Relaxed structures from a DFT study of Si on Ga's site near the interface of amorphous SiO2 on amorphous InGaZnO4

They can include metastable forms and reference structures, such as a clean host or a free molecule. Learned potentials proposed many of the starting structures, and made any amorphous part.

A periodic cell (Ga19In20O150Si36Zn20, net moment 1 μB), relaxed in r2SCAN:
245
Lattice="11 0 0 0 11 0 0 0 26.3236" pbc="T T T"
O 6.815 4.515 0.042
Si 9.256 9.914 0.139
O 7.58 9.804 0.178
O 6.767 1.824 0.442
O 9.658 0.391 0.491
O 4.604 3.584 0.521
Zn 8.891 2.065 0.617
O 2.099 2.596 0.716
Zn 0.261 5.602 0.672
O 1.376 7.707 0.654
Ga 6.321 0.085 0.761
In 5.136 5.707 0.754
O 2.328 10.658 0.794
O 9.381 6.064 0.929
O 9.998 8.894 1.205
O 6.302 7.449 1.278
Si 0.421 8.439 1.856
Zn 2.96 3.876 1.999
In 2.049 1.049 2.221
O 9.042 3.207 2.177
O 1.004 4.654 2.205
In 8.069 6.822 2.265
O 6.124 10.566 2.505
O 4.385 5.213 2.649
O 3.463 8.153 2.58
Zn 5.313 8.74 2.566
O 0.959 9.626 2.842
Ga 10.721 3.416 2.869
O 0.047 7.248 2.951
O 0.302 1.697 3.093
O 6.007 2.603 3.163
Zn 7.89 2.323 3.425
O 3.438 10.965 3.404
O 3.015 2.613 3.482
Ga 5.654 4.311 3.717
O 8.224 8.375 3.657
Ga 2.627 9.366 3.657
O 7.184 5.45 3.755
Zn 3.945 6.76 3.839
Zn 7.548 10.148 3.884
Zn 0.885 5.705 3.996
In 5.112 0.94 4.059
O 8.614 0.725 4.24
O 10.502 4.3 4.536
O 5.383 7.974 4.468
In 10.048 8.065 4.685
In 10.691 0.6 4.754
O 2.541 6.032 4.903
Ga 2.66 2.2 5.227
Zn 6.979 7.267 5.211
O 6.302 10.726 5.33
O 4.905 4.538 5.404
In 8.545 4.726 5.357
O 1.657 0.72 5.503
O 7.323 3.047 5.548
O 2.686 8.963 5.46
O 10.591 9.746 5.656
O 8.743 6.759 5.792
O 4.355 1.806 5.9
O 0.305 6.888 5.964
Zn 5.121 9.2 6.03
Ga 3.31 4.95 6.316
In 7.943 1.126 6.378
O 10.068 1.808 6.369
O 1.981 3.557 6.373
Ga 2.017 7.494 6.381
Zn 10.984 3.527 6.498
Ga 5.735 3.454 6.73
O 6.36 7.891 7.093
In 2.078 10.442 7.109
O 9.534 4.681 7.302
O 3.188 6.428 7.38
Ga 10.116 6.528 7.418
O 4.279 10.086 7.548
O 6.203 1.764 7.625
O 6.685 4.866 7.637
Zn 10.181 9.693 7.571
O 8.314 10.459 7.561
Ga 4.563 0.91 7.689
O 4.108 3.867 7.881
O 1.615 8.562 7.982
Ga 7.647 8.809 8.021
O 2.805 1.216 8.208
O 9.338 8.017 8.217
Zn 10.366 1.529 8.403
Ga 2.439 2.996 8.395
Zn 5.734 6.559 8.431
O 0.408 10.908 8.417
O 8.534 2.184 8.535
Ga 8.022 3.997 8.624
O 0.577 3.171 8.737
O 0.484 6.053 8.673
In 2.328 6.984 9.316
Ga 6.878 1.458 9.442
O 4.381 7.644 9.507
Ga 10.818 4.638 9.63
O 5.082 0.686 9.693
O 6.924 9.085 9.697
Zn 4.866 4.095 9.833
In 4.82 9.601 9.797
O 6.652 3.297 9.934
O 8.985 4.94 9.915
Zn 0.962 9.71 9.966
O 3.145 3.049 10.208
O 6.292 6.101 10.424
O 3.499 5.567 10.546
O 2.864 10.134 10.751
O 10.342 10.417 10.831
O 7.676 0.721 10.936
In 3.146 1.146 10.947
O 1.379 8.031 10.999
In 8.412 9.688 11
Ga 7.952 5.871 11.204
O 0.548 5.006 11.294
Ga 4.776 6.742 11.312
O 9.776 2.582 11.419
Zn 2.374 4.288 11.493
O 8.968 7.339 11.664
Ga 10.585 0.966 11.829
In 7.745 2.701 11.832
O 1.287 1.657 11.952
O 4.779 8.526 12.034
In 0.14 6.956 12.294
O 5.705 2.558 12.357
Zn 10.593 3.896 12.605
O 7.614 4.692 12.589
In 2.694 8.977 12.704
O 7.597 9.499 12.908
O 3.598 1.142 13.037
O 4.56 5.751 13.068
O 2.185 6.91 13.346
O 9.919 0.104 13.391
O 2.44 4.206 13.434
Si 5.097 1.57 13.53
Ga 5.753 9.227 13.532
O 5.922 0.169 13.642
O 10.249 5.559 13.629
Zn 8.515 7.894 13.574
O 10.415 8.435 13.666
O 1.364 10.21 13.746
Zn 7.897 0.25 13.768
In 5.945 4.25 13.887
Si 3.099 5.66 13.871
In 1.908 2.069 13.983
O 8.21 2.148 14.013
O 10.858 2.732 14.129
Si 10.826 9.933 14.125
O 6.587 7.758 14.4
O 4.056 9.271 14.49
O 5.071 2.561 14.781
Si 9.467 2.601 14.961
Si 9.753 5.506 15.166
O 8.628 6.69 15.378
O 9.089 4.08 15.518
O 6.347 5.303 15.544
O 3.382 5.676 15.468
Si 6.968 6.747 15.618
O 10.331 10.073 15.686
O 2.043 2.036 15.976
O 0.013 5.751 16.129
Si 4.023 9.74 16.059
O 9.721 1.605 16.205
O 5.336 10.663 16.263
O 7.858 10.852 16.413
O 2.704 10.545 16.506
Si 9.469 0.066 16.624
Si 3.549 5.148 16.997
O 6.63 7.412 17.05
Si 2.415 1.026 17.146
O 4.356 3.773 17.066
O 4.209 8.496 17.058
Si 6.478 0.242 17.223
O 6.265 1.833 17.431
O 2.051 4.961 17.617
Si 0.55 5.563 17.628
Si 5.224 7.532 17.857
O 3.731 1.451 18.014
Si 4.903 2.565 17.959
O 4.397 6.155 17.951
O 1.22 0.936 18.242
O 9.851 10.825 18.166
O 0.58 7.058 18.259
O 10.53 4.636 18.495
O 6.471 10.546 18.687
Si 10.849 0.755 19.051
O 10.044 2.144 19.283
O 5.679 8.114 19.309
O 5.26 3.136 19.445
O 2.594 8.253 19.558
Si 1.195 7.446 19.686
Si 10.261 3.662 19.759
Si 5.865 9.638 19.872
O 4.361 10.067 20.328
O 0.129 0.054 20.475
O 1.494 6.081 20.486
O 0.172 8.399 20.5
O 3.002 3.846 20.584
O 0.532 3.65 20.734
Si 4.6 3.841 20.724
O 9.021 4.177 20.703
Si 3.302 8.963 20.839
O 5.004 5.405 20.888
Si 1.718 4.63 21.133
O 6.762 9.771 21.203
Si 0.545 9.753 21.326
O 3.99 7.793 21.739
O 2.134 9.722 21.663
O 4.98 3.042 22.074
Si 4.869 6.485 22.08
Si 8.768 3.961 22.289
O 6.397 6.902 22.364
O 7.552 2.942 22.517
O 1.775 4.891 22.726
O 10.772 9.746 22.727
Si 6.731 10.315 22.749
O 6.043 0.781 22.837
O 8.819 7.965 22.891
Si 6.113 2.375 22.998
O 10.118 3.456 23.013
O 8.405 5.36 23.113
O 8.296 10.54 23.161
Si 7.712 6.858 23.252
O 4.197 5.758 23.396
Si 9.392 9.394 23.448
O 6.039 9.267 23.736
Si 2.741 5.254 23.956
O 5.835 2.818 24.531
Si 10.536 3.418 24.581
O 0.748 2.38 24.789
O 2.868 3.893 24.837
O 2.114 6.508 24.819
O 7.376 6.888 24.854
O 3.074 1.09 25.048
O 9.688 9.289 25.029
O 2.753 9.219 25.094
O 10.825 4.918 25.197
O 9.118 3.099 25.342
Si 2.252 2.477 25.43
In 8.602 5.216 25.564
In 6.04 8.463 25.604
Si 2.584 7.746 25.777
Si 3.24 10.635 25.829
Si 5.965 3.115 26.112
O 4.138 7.314 26.137
O 4.863 10.371 26.163

A periodic cell (Ga19In20O150Si36Zn20, charge +1), relaxed in r2SCAN:
245
Lattice="11 0 0 0 11 0 0 0 26.3236" pbc="T T T"
O 6.891 4.534 0.006
O 4.196 7.316 0.033
Si 9.492 10.02 0.169
O 7.798 9.856 0.284
O 6.841 1.863 0.401
O 9.905 0.495 0.533
Zn 8.946 2.09 0.617
O 4.692 3.66 0.584
Zn 0.396 5.747 0.621
O 1.406 7.654 0.639
Ga 6.444 0.118 0.707
O 2.151 2.536 0.712
O 2.314 10.523 0.792
In 5.363 5.754 0.896
O 9.49 6.073 0.947
O 6.526 7.496 1.184
O 10.195 8.951 1.238
In 8.526 7.602 1.822
Zn 3.017 3.817 1.972
In 1.921 0.967 2.147
Si 0.812 8.52 2.098
O 9.05 3.188 2.197
O 1.035 4.712 2.216
O 6.191 10.813 2.474
O 4.273 5.32 2.651
Zn 4.943 9.347 2.813
Ga 10.698 3.541 2.875
O 2.361 8.257 2.862
O 10.937 7.415 3.049
O 0.727 10.034 2.974
O 5.986 2.781 3.174
O 0.424 1.897 3.263
O 3.584 10.72 3.262
O 3.125 2.401 3.409
Zn 7.842 2.437 3.466
Zn 3.582 6.915 3.644
O 8.155 8.524 3.638
Ga 5.551 4.459 3.771
O 7.013 5.57 3.882
In 5.013 1.127 3.982
Zn 0.776 5.826 3.976
Zn 7.449 10.272 3.962
Ga 2.249 9.76 4.102
O 5.084 8.049 4.194
O 8.556 0.818 4.307
O 10.368 4.447 4.514
In 10.642 0.585 4.683
In 9.908 8.129 4.787
O 2.419 6.082 4.934
Zn 6.795 7.324 4.878
Ga 2.571 2.146 5.175
O 6.032 10.714 5.212
O 1.775 0.466 5.295
O 4.768 4.528 5.434
In 8.403 4.889 5.357
O 7.292 3.114 5.583
O 2.717 8.944 5.667
O 10.68 9.766 5.691
O 8.557 6.912 5.811
O 4.275 1.835 5.89
O 0.183 6.939 6.043
Zn 4.936 9.211 5.975
O 1.874 3.516 6.227
O 10.174 1.818 6.346
Ga 3.172 4.934 6.288
In 8.005 1.282 6.438
Zn 10.891 3.627 6.396
Ga 1.902 7.472 6.476
Ga 5.644 3.47 6.731
O 6.194 7.897 6.917
In 2.007 10.427 7.221
O 9.441 4.744 7.269
O 8.235 10.404 7.263
O 3.03 6.353 7.433
Ga 10.023 6.573 7.498
Ga 4.498 0.924 7.646
O 6.143 1.773 7.609
O 6.59 4.883 7.645
Zn 10.084 9.745 7.584
O 4.222 10.104 7.598
Ga 7.513 8.81 7.835
O 4.003 3.857 7.883
O 2.718 1.244 8.104
O 1.537 8.559 8.101
O 9.21 8.073 8.226
Zn 10.382 1.608 8.405
Zn 5.66 6.586 8.369
O 0.324 10.931 8.439
O 8.503 2.203 8.459
Ga 2.394 2.996 8.452
Ga 7.957 4.018 8.605
O 0.552 3.231 8.724
O 0.38 6.104 8.744
Ga 6.76 1.474 9.44
In 2.281 6.955 9.382
O 4.344 7.626 9.486
O 6.86 9.162 9.537
O 4.985 0.719 9.689
Ga 10.777 4.65 9.671
Zn 4.82 4.098 9.833
In 4.755 9.604 9.761
O 6.61 3.305 9.915
O 8.943 4.909 9.909
Zn 0.914 9.666 10.004
O 3.109 3.016 10.235
O 6.288 6.132 10.406
O 3.49 5.543 10.562
O 2.826 10.124 10.747
O 7.647 0.712 10.848
O 10.298 10.38 10.843
In 8.351 9.656 10.906
In 3.146 1.125 11.023
O 1.371 8.005 11.054
Ga 7.929 5.861 11.204
O 0.535 4.981 11.32
Ga 4.775 6.733 11.313
O 9.768 2.539 11.407
Zn 2.363 4.268 11.527
O 8.961 7.32 11.647
In 7.736 2.66 11.827
Ga 10.576 0.923 11.851
O 1.275 1.623 11.982
O 4.766 8.52 12.023
O 5.699 2.518 12.341
In 0.135 6.93 12.344
Zn 10.555 3.866 12.616
O 7.61 4.656 12.567
In 2.698 8.946 12.736
O 7.575 9.498 12.826
O 3.602 1.127 13.09
O 4.574 5.743 13.065
O 9.917 0.075 13.417
O 2.192 6.885 13.372
Si 5.115 1.558 13.548
O 2.461 4.189 13.454
Zn 8.505 7.91 13.546
Ga 5.755 9.218 13.524
O 10.237 5.531 13.647
O 5.936 0.154 13.664
O 10.399 8.412 13.691
O 1.362 10.176 13.748
Zn 7.91 0.213 13.78
In 5.969 4.248 13.899
Si 3.122 5.645 13.891
In 1.9 2.071 14.013
O 8.215 2.126 14.006
O 10.851 2.713 14.134
Si 10.83 9.906 14.151
O 6.636 7.775 14.392
O 4.08 9.246 14.506
O 5.119 2.563 14.787
Si 9.461 2.583 14.973
Si 9.758 5.491 15.195
O 8.649 6.684 15.406
O 9.083 4.063 15.528
O 6.356 5.327 15.538
O 3.425 5.665 15.479
Si 6.995 6.762 15.626
O 10.366 10.058 15.714
O 2.095 2.067 15.991
O 0.032 5.723 16.144
Si 4.052 9.731 16.077
O 9.727 1.588 16.211
O 5.378 10.632 16.284
O 7.893 10.815 16.441
O 2.741 10.565 16.491
Si 9.5 0.049 16.653
Si 3.595 5.14 17.013
O 6.641 7.442 17.044
O 4.41 3.77 17.073
O 4.211 8.496 17.092
Si 6.515 0.218 17.249
Si 2.463 1.041 17.15
O 6.31 1.814 17.43
O 2.094 4.956 17.623
Si 0.593 5.557 17.64
Si 5.249 7.538 17.877
O 3.78 1.451 18.023
Si 4.957 2.559 17.965
O 4.441 6.148 17.968
O 1.26 0.952 18.229
O 9.897 10.828 18.193
O 0.635 7.055 18.264
O 10.588 4.635 18.524
O 6.508 10.547 18.725
Si 10.905 0.767 19.059
O 10.093 2.148 19.302
O 5.727 8.109 19.328
O 5.329 3.134 19.445
O 2.653 8.205 19.597
Si 1.223 7.447 19.702
Si 10.331 3.659 19.787
Si 5.912 9.629 19.908
O 4.407 10.039 20.37
O 0.233 0.085 20.48
O 3.086 3.949 20.536
O 1.453 6.096 20.549
O 0.21 8.44 20.482
Si 4.677 3.856 20.718
O 9.091 4.179 20.729
O 0.615 3.628 20.752
O 5.165 5.392 20.929
Si 3.362 8.92 20.875
Si 1.777 4.644 21.144
Si 0.616 9.772 21.323
O 6.802 9.763 21.252
O 2.195 9.682 21.695
O 4.062 7.752 21.776
O 4.995 3.02 22.065
Si 4.981 6.469 22.116
Si 8.827 3.974 22.31
O 6.488 6.946 22.426
O 7.575 3 22.555
O 1.894 4.861 22.744
O 10.838 9.804 22.72
Si 6.789 10.334 22.788
O 6.108 0.801 22.868
O 8.924 8.002 22.936
Si 6.139 2.399 23.007
O 10.173 3.442 23.024
O 8.51 5.386 23.132
O 8.352 10.56 23.205
Si 7.826 6.883 23.28
O 4.325 5.717 23.432
Si 9.483 9.444 23.469
O 6.097 9.319 23.821
Si 2.874 5.181 23.973
O 5.82 2.841 24.538
Si 10.61 3.415 24.585
O 0.807 2.35 24.781
O 2.976 3.796 24.827
O 2.27 6.41 24.888
O 7.512 6.921 24.884
O 9.841 9.389 25.045
O 3.12 1.006 25.093
O 2.873 9.129 25.109
O 10.915 4.907 25.206
Si 2.307 2.416 25.418
O 9.19 3.111 25.352
In 8.701 5.221 25.592
In 6.121 8.452 25.642
Si 2.674 7.672 25.834
Si 3.292 10.55 25.855
Si 6.008 3.159 26.105
O 4.918 10.325 26.268

A periodic cell (Ga19In20O150Si36Zn20, charge +1), relaxed in r2SCAN:
245
Lattice="11 0 0 0 11 0 0 0 26.3236" pbc="T T T"
Si 9.276 10.042 0.021
O 6.856 4.498 0.055
O 4.706 10.352 0.06
O 9.599 0.557 0.246
O 7.606 9.85 0.254
O 6.671 1.829 0.436
O 4.587 3.691 0.508
O 1.584 7.749 0.529
Zn 8.785 2.172 0.61
O 2.189 2.46 0.718
O 9.377 6.289 0.69
O 1.952 10.373 0.704
Ga 6.269 0.091 0.814
Zn 0.165 5.621 0.759
In 5.285 5.736 0.851
O 10.358 9.213 0.974
O 6.497 7.413 1.332
Si 0.943 9.102 1.267
Zn 3.002 3.887 1.983
O 9.043 3.25 2.194
O 1.024 4.586 2.17
In 2.056 1.078 2.272
In 8.361 6.769 2.376
O 3.66 8.143 2.533
Zn 5.544 8.654 2.647
O 6.163 10.577 2.559
O 4.45 5.199 2.685
Ga 10.747 3.367 2.868
O 1.054 9.26 2.876
O 0.225 1.585 3.005
O 6.01 2.597 3.192
O 10.357 6.668 3.2
O 3.459 10.926 3.219
Zn 7.9 2.373 3.473
O 2.969 2.625 3.489
Ga 2.756 9.281 3.636
O 7.265 5.415 3.741
O 8.174 8.433 3.698
Ga 5.72 4.314 3.763
Zn 3.954 6.735 3.85
Zn 7.58 10.2 3.969
In 5.102 0.916 4.057
Zn 0.767 5.664 4.092
O 8.618 0.79 4.308
O 5.402 7.913 4.533
O 10.542 4.086 4.606
In 10.094 8.093 4.631
In 10.693 0.644 4.809
O 2.509 6.011 4.863
Ga 2.668 2.231 5.259
In 8.633 4.772 5.345
Zn 7.04 7.324 5.262
O 1.7 0.706 5.432
O 4.919 4.548 5.419
O 2.771 8.966 5.443
O 6.271 10.731 5.355
O 7.363 3.116 5.564
O 10.632 9.754 5.63
O 8.769 6.788 5.845
O 4.354 1.784 5.869
O 0.328 6.915 5.993
Zn 5.127 9.184 6.07
Ga 3.312 4.973 6.309
In 7.968 1.197 6.439
O 1.996 3.574 6.394
Ga 2.033 7.519 6.375
O 10.105 1.777 6.456
Zn 10.996 3.506 6.6
Ga 5.771 3.526 6.769
O 6.388 7.932 7.136
In 2.099 10.467 7.103
O 9.551 4.702 7.322
O 3.21 6.455 7.357
Ga 10.126 6.566 7.43
O 8.349 10.473 7.523
O 6.202 1.818 7.623
Zn 10.213 9.703 7.55
O 4.282 10.108 7.562
Ga 4.578 0.931 7.677
O 6.704 4.915 7.675
O 4.124 3.894 7.882
O 1.642 8.586 7.952
Ga 7.679 8.849 8.053
O 2.813 1.251 8.157
O 9.368 8.056 8.251
Ga 2.459 3.021 8.409
O 0.435 10.913 8.419
Zn 10.364 1.513 8.496
Zn 5.769 6.602 8.466
O 8.532 2.204 8.551
Ga 8.039 4.03 8.649
O 0.587 3.189 8.749
O 0.504 6.073 8.679
In 2.342 7.015 9.307
Ga 6.859 1.498 9.471
O 4.388 7.671 9.509
Ga 10.832 4.668 9.643
O 5.08 0.717 9.68
O 6.939 9.139 9.714
Zn 4.875 4.128 9.845
In 4.829 9.627 9.813
O 6.657 3.333 9.948
O 9.002 4.971 9.932
Zn 0.965 9.741 9.989
O 3.159 3.062 10.209
O 6.303 6.136 10.439
O 3.511 5.585 10.536
O 2.873 10.161 10.75
O 10.337 10.478 10.808
O 7.667 0.748 10.947
In 3.153 1.169 10.974
O 1.385 8.055 10.989
In 8.42 9.724 11.038
Ga 7.959 5.891 11.226
O 0.563 5.024 11.303
Ga 4.779 6.761 11.324
O 9.778 2.606 11.417
Zn 2.387 4.308 11.495
O 8.974 7.362 11.669
Ga 10.591 0.998 11.852
In 7.75 2.711 11.865
O 1.293 1.692 11.955
O 4.785 8.549 12.031
In 0.149 6.97 12.294
O 5.699 2.562 12.357
Zn 10.602 3.911 12.613
O 7.607 4.705 12.599
In 2.703 8.993 12.712
O 7.606 9.512 12.937
O 3.597 1.146 13.051
O 4.559 5.765 13.065
O 2.188 6.923 13.339
O 9.914 0.109 13.384
O 2.442 4.219 13.432
Si 5.098 1.576 13.536
Ga 5.756 9.23 13.546
O 10.239 5.572 13.622
Zn 8.525 7.9 13.588
O 5.918 0.173 13.652
O 10.427 8.446 13.656
O 1.365 10.232 13.725
Zn 7.891 0.25 13.824
In 5.937 4.262 13.898
Si 3.099 5.674 13.873
In 1.912 2.09 13.994
O 8.208 2.15 14.021
O 10.853 2.73 14.127
Si 10.832 9.944 14.116
O 6.586 7.746 14.386
O 4.055 9.256 14.491
O 5.07 2.571 14.783
Si 9.466 2.603 14.97
Si 9.751 5.51 15.163
O 8.63 6.697 15.382
O 9.087 4.084 15.517
O 3.387 5.679 15.466
O 6.351 5.305 15.555
Si 6.968 6.752 15.619
O 10.339 10.075 15.674
O 2.041 2.046 15.981
O 0.023 5.741 16.114
Si 4.015 9.724 16.063
O 9.712 1.597 16.207
O 5.344 10.623 16.265
O 7.86 10.829 16.412
O 2.699 10.546 16.485
Si 9.473 0.053 16.622
Si 3.551 5.139 16.994
O 6.618 7.434 17.039
Si 2.415 1.022 17.139
O 4.352 3.761 17.053
O 4.179 8.482 17.068
Si 6.478 0.216 17.226
O 6.27 1.81 17.4
O 2.054 4.963 17.615
Si 0.544 5.539 17.617
Si 4.911 2.546 17.93
O 4.409 6.136 17.946
Si 5.215 7.524 17.854
O 3.739 1.434 17.999
O 1.221 0.93 18.232
O 9.861 10.788 18.156
O 0.532 7.023 18.27
O 10.536 4.583 18.467
O 6.454 10.539 18.702
Si 10.851 0.73 19.036
O 10.017 2.102 19.261
O 5.666 8.099 19.31
O 5.286 3.105 19.416
O 2.556 8.18 19.568
Si 10.267 3.614 19.732
Si 1.14 7.404 19.7
Si 5.819 9.626 19.87
O 4.299 10.026 20.295
O 0.147 0.041 20.462
O 3.02 3.876 20.505
O 1.401 6.044 20.525
O 0.133 8.386 20.5
O 0.55 3.567 20.695
Si 4.615 3.836 20.67
O 9.041 4.146 20.685
O 5.054 5.392 20.822
Si 3.272 8.906 20.832
Si 1.709 4.578 21.1
O 6.656 9.757 21.24
Si 0.537 9.736 21.313
O 3.959 7.738 21.745
O 2.118 9.668 21.673
O 4.964 3.05 22.04
Si 4.872 6.439 22.033
Si 8.782 3.946 22.267
O 6.375 6.928 22.329
O 7.542 2.959 22.518
O 1.802 4.773 22.704
O 10.762 9.76 22.715
O 8.784 7.992 22.787
Si 6.691 10.349 22.762
O 6 0.81 22.86
Si 6.093 2.407 22.984
O 10.127 3.448 23.011
O 8.28 10.59 23.05
O 8.427 5.373 23.054
Si 7.713 6.862 23.17
O 4.245 5.625 23.324
Si 9.341 9.42 23.35
Si 2.816 5.079 23.903
O 6.062 9.353 23.853
O 5.798 2.868 24.516
Si 10.517 3.404 24.589
O 0.681 2.311 24.846
O 2.899 3.691 24.76
O 2.26 6.326 24.823
O 7.384 6.876 24.775
O 9.543 9.294 24.941
O 2.857 9.095 24.998
O 2.927 0.906 25.1
O 10.865 4.869 25.229
O 9.057 3.139 25.297
Si 2.201 2.364 25.419
In 8.604 5.239 25.474
Si 2.769 7.601 25.669
In 6.206 8.423 25.654
Si 3.167 10.472 25.821
Si 5.929 3.154 26.096
O 4.325 7.255 26.064

A periodic cell (Ga19In20O150Si36Zn20, charge +1), relaxed in HSE06:
245
Lattice="11 0 0 0 11 0 0 0 26.3236" pbc="T T T"
O 6.811 4.51 0.043
Si 9.24 9.891 0.137
O 7.563 9.769 0.176
O 6.727 1.817 0.442
O 9.603 0.359 0.547
O 4.6 3.618 0.497
Zn 8.873 2.052 0.586
Ga 6.312 0.068 0.743
O 2.122 2.576 0.707
Zn 0.227 5.592 0.683
O 1.383 7.659 0.672
In 5.148 5.697 0.751
O 2.333 10.645 0.811
O 9.329 6.024 0.947
O 10.002 8.857 1.177
O 6.309 7.418 1.283
Si 0.412 8.403 1.847
Zn 2.973 3.854 1.996
In 2.051 1.049 2.213
O 9.055 3.156 2.176
O 0.989 4.624 2.199
In 8.059 6.817 2.267
O 6.127 10.553 2.491
O 4.418 5.201 2.644
O 3.484 8.146 2.588
Zn 5.324 8.729 2.566
O 0.956 9.569 2.839
Ga 10.723 3.384 2.868
O 0.01 7.214 2.937
O 0.314 1.673 3.109
O 6.001 2.583 3.189
Zn 7.886 2.306 3.417
O 3.427 10.966 3.403
O 2.992 2.601 3.481
O 8.24 8.373 3.616
Ga 2.628 9.359 3.642
Ga 5.668 4.296 3.724
O 7.213 5.412 3.715
Zn 3.947 6.748 3.839
Zn 7.553 10.15 3.877
Zn 0.879 5.679 3.99
In 5.103 0.919 4.058
O 8.606 0.729 4.27
O 10.486 4.281 4.521
O 5.404 7.947 4.466
In 10.05 8.053 4.66
In 10.686 0.605 4.769
O 2.539 6.011 4.89
Ga 2.65 2.17 5.225
Zn 6.981 7.272 5.245
In 8.562 4.721 5.348
O 6.288 10.711 5.306
O 4.912 4.537 5.402
O 2.697 8.945 5.438
O 1.645 0.693 5.512
O 7.336 3.071 5.544
O 10.547 9.739 5.607
O 8.745 6.743 5.726
O 4.346 1.784 5.875
O 0.302 6.893 5.939
Zn 5.121 9.197 6.029
Ga 3.304 4.935 6.31
In 7.954 1.156 6.388
O 10.072 1.809 6.374
O 1.982 3.543 6.353
Ga 2.018 7.487 6.364
Zn 10.989 3.526 6.525
Ga 5.742 3.478 6.739
O 6.382 7.914 7.107
In 2.088 10.434 7.119
O 9.538 4.704 7.277
O 3.165 6.412 7.368
Ga 10.139 6.53 7.408
Zn 10.194 9.691 7.532
O 4.273 10.094 7.537
O 8.329 10.471 7.52
O 6.193 1.78 7.6
O 6.687 4.878 7.638
Ga 4.557 0.915 7.671
O 4.099 3.853 7.865
O 1.618 8.554 7.94
Ga 7.661 8.846 8.03
O 2.798 1.218 8.166
O 9.335 8.019 8.155
Zn 10.357 1.519 8.419
Ga 2.434 2.982 8.392
O 0.405 10.889 8.419
O 8.518 2.2 8.514
Zn 5.767 6.598 8.462
Ga 8.012 4.008 8.63
O 0.571 3.186 8.719
O 0.492 6.06 8.665
In 2.33 7.012 9.302
Ga 6.845 1.495 9.433
O 4.374 7.676 9.506
Ga 10.823 4.655 9.629
O 5.068 0.697 9.665
O 6.938 9.141 9.695
Zn 4.841 4.084 9.828
In 4.815 9.624 9.808
O 6.638 3.32 9.924
O 8.991 4.949 9.897
Zn 0.939 9.743 10.022
O 3.122 3.038 10.202
O 6.312 6.157 10.422
O 3.519 5.577 10.518
O 2.87 10.16 10.771
O 10.315 10.473 10.844
O 7.651 0.762 10.907
In 3.139 1.162 11.001
O 1.375 8.037 10.986
In 8.384 9.771 11.03
Ga 7.964 5.876 11.202
O 0.546 5.018 11.289
Ga 4.781 6.755 11.31
O 9.771 2.584 11.441
Zn 2.377 4.321 11.481
O 8.982 7.328 11.672
Ga 10.59 0.988 11.894
In 7.746 2.689 11.853
O 1.293 1.663 11.991
O 4.776 8.536 12.038
O 5.711 2.563 12.348
In 0.138 6.97 12.299
Zn 10.582 3.914 12.612
O 7.608 4.684 12.563
In 2.706 8.974 12.727
O 7.599 9.524 12.919
O 3.606 1.187 13.062
O 4.567 5.759 13.053
O 2.202 6.918 13.329
O 9.921 0.095 13.423
O 2.454 4.226 13.42
Si 5.115 1.591 13.534
Ga 5.756 9.237 13.54
O 5.923 0.184 13.648
O 10.263 5.571 13.639
Zn 8.518 7.904 13.568
O 10.416 8.434 13.672
O 1.364 10.18 13.742
Zn 7.893 0.241 13.89
In 5.961 4.274 13.883
Si 3.113 5.674 13.867
In 1.925 2.13 14.007
O 8.23 2.149 14.018
O 10.866 2.738 14.127
Si 10.833 9.923 14.144
O 6.607 7.777 14.404
O 4.07 9.283 14.496
O 5.113 2.592 14.772
Si 9.482 2.607 14.967
Si 9.764 5.515 15.175
O 8.638 6.694 15.377
O 9.105 4.086 15.517
O 6.359 5.326 15.527
O 3.393 5.679 15.458
Si 6.985 6.762 15.619
O 10.339 10.068 15.703
O 2.051 2.034 15.984
O 0.016 5.762 16.14
Si 4.039 9.75 16.067
O 9.74 1.606 16.202
O 5.354 10.667 16.268
O 7.868 10.879 16.407
O 2.722 10.553 16.51
Si 9.485 0.073 16.636
Si 3.557 5.159 16.992
O 6.645 7.421 17.048
O 4.354 3.78 17.065
O 4.227 8.503 17.055
Si 6.485 0.253 17.234
Si 2.421 1.028 17.155
O 6.262 1.839 17.442
O 2.06 4.987 17.609
Si 0.556 5.575 17.636
O 4.413 6.163 17.935
Si 5.24 7.538 17.852
O 3.732 1.461 18.019
Si 4.9 2.575 17.962
O 1.224 0.93 18.242
O 9.852 10.838 18.177
O 0.576 7.065 18.27
O 10.547 4.638 18.502
O 6.483 10.551 18.689
Si 10.859 0.76 19.059
O 10.059 2.149 19.291
O 5.693 8.12 19.302
O 5.25 3.147 19.445
O 2.593 8.25 19.567
Si 1.192 7.45 19.694
Si 10.27 3.668 19.762
Si 5.871 9.64 19.868
O 4.367 10.058 20.327
O 0.143 0.057 20.48
O 1.487 6.086 20.493
O 0.176 8.406 20.509
O 3.002 3.858 20.61
O 0.532 3.656 20.745
Si 4.598 3.842 20.728
O 9.028 4.183 20.705
Si 3.307 8.96 20.841
O 5.013 5.401 20.896
Si 1.712 4.64 21.141
O 6.763 9.775 21.201
Si 0.556 9.757 21.328
O 3.994 7.79 21.742
O 2.143 9.72 21.669
O 4.987 3.034 22.068
Si 4.866 6.481 22.081
Si 8.771 3.966 22.285
O 6.39 6.897 22.383
O 7.556 2.952 22.517
O 1.759 4.907 22.734
O 10.78 9.745 22.729
Si 6.74 10.319 22.741
O 6.058 0.783 22.843
O 8.819 7.965 22.901
Si 6.121 2.376 22.988
O 10.115 3.461 23.019
O 8.408 5.361 23.123
O 8.305 10.54 23.145
Si 7.713 6.859 23.25
O 4.189 5.752 23.395
Si 9.397 9.398 23.437
O 6.056 9.277 23.74
Si 2.744 5.229 23.952
O 5.842 2.821 24.523
Si 10.521 3.419 24.583
O 0.723 2.377 24.816
O 2.864 3.849 24.806
O 2.133 6.458 24.862
O 7.375 6.883 24.855
O 3.046 1.053 25.047
O 9.681 9.308 25.021
O 2.743 9.183 25.123
O 10.789 4.916 25.213
O 9.101 3.102 25.336
Si 2.241 2.451 25.419
In 8.586 5.21 25.548
In 6.043 8.453 25.581
Si 2.595 7.709 25.795
Si 3.227 10.607 25.836
Si 5.956 3.117 26.098
O 4.159 7.293 26.142
O 4.851 10.34 26.166
